First-principles data

| Compound | Case | Functional | Force on indium directed back towards the surface at 18.98 fs [eV/Å] | Force on indium directed back towards the surface at 37.04 fs [eV/Å] | Force on indium directed back towards the surface at 57.46 fs [eV/Å] | Force on indium directed back towards the surface at 79.76 fs [eV/Å] | Force on indium directed back towards the surface at 103.83 fs [eV/Å] | Force on indium directed back towards the surface at 133.05 fs [eV/Å] |
|---|---|---|---|---|---|---|---|---|
| clean (110) surface of InP | recoil ejection of In from the surface, θ = 25° from the outward normal, φ random over open azimuths, In with 3 In-P surface bonds sitting 0.64 Å beneath the highest atom, ER = 6.631 eV, 1.47 nm² cell, T = 0 K, one trajectory | r²SCAN molecular dynamics | 1.89 | 2.35 | 1.13 | 0.82 | 0.91 | 0.86 |